{"compound": "B2 AuMn", "space_group": "Pm-3m", "method": "PBE", "remark": "not the ground state", "net spin moment [μB/atom]": 2.08}